1. BeZnPb2As4 (I-42m): DFT (r2SCAN) volume per atom 25 Å3/atom
2. Zr3ZnC (Pm-3m): PET-MAD-S 1.6 (machine-learned potential) volume per atom 18 Å3/atom